Simulation summary

The (010) face of CaNi₂P₄ (space group #70) (slab thickness = 11.5 Å) was studied in r2SCAN+rVV10, where its surface energy equals 1.28 J/m2.
Hf₂ZrS₂Se₄ (space group #12) was studied in rVV10, where its lowest optical phonon at the zone centre (negative if imaginary) equals 52.71 cm⁻¹.
Sc₉ZrIn₂ (space group #123) was studied in mBEEF (remark: doubtful: it includes the strain energy of another functional's geometry), where its energy of formation equals -0.21 eV/atom.
Within PET-OMAD-S (machine-learned potential), the (100) surface of KAu3Sn3 (space group Pmmn) (11.6 Å film) is found to have a surface energy of 0.54 J/m2.
Within WC, the point defect Hf_Zr in Zr₃Zn₃N (space group #227) (site fraction 1/12) is found to have a density of states within about 0.4 eV of the Fermi level of 0.651 states/eV per atom.
The neutral point defect Hᵢ in CsRb₂Ag₃Bi₂ (space group #166) (relative to the pure elements, supercell of 32 atoms) was studied in PET-OMat-S (machine-learned potential), where its defect formation energy equals 0.74 eV.
Within HSE06, Fe₅Pt₄Pd (space group #10) is found to have a calculated band gap of 0.00 eV.
The (11-20) face of Sr₆Pt₂Au (space group #162) (slab thickness = 3.7 Å) was studied in HISS, where its work function equals 2.60 eV.
PtNi₈ (space group #139) was studied in PET-OMat-S (machine-learned potential), where its shear modulus (Hill average) equals 90.32 GPa, its Young's modulus (Hill average) equals 236.4 GPa, its elastic constant C11 equals 350.0 GPa, its elastic constant C12 equals 103.2 GPa, its elastic constant C13 equals 167.1 GPa and its elastic constant C33 equals 281.3 GPa.
Within PBEsol, the point defect Pt_Ni in Rb₂NiBr₄Cl₂ (space group #139) (site fraction 1/4) is found to have a calculated gap between filled and empty levels of 0.000 eV.
Within HSE12s, Sn substituting for Al (next to 8 Al and 4 Ti) in TiTaAl4 (space group I-4m2) (1 in 16) is found to have a density of states within about 0.4 eV of the Fermi level of 0.408 states/eV per atom.
The point defect Pd_Ir in A15 Mo₃Ir (site fraction 1/8) was studied in r²SCAN, where its density of states within about 0.4 eV of the Fermi level equals 1.045 states/eV per atom.